crystal  space group  functional  elastic tensor component C44 [GPa]
Mg2GePBr3  P4/mmm  PET-OMAD-S (machine-learned potential)  21.08